Computed values

rock salt AlN with Be on 2.08% of the cation sites and O on 2.08% of the anion sites, stress-free, one quasi-random Al47BeN47O cell
functional: LDA
remark: not checked against measurements
a-axis lattice constant: 4.007 angstrom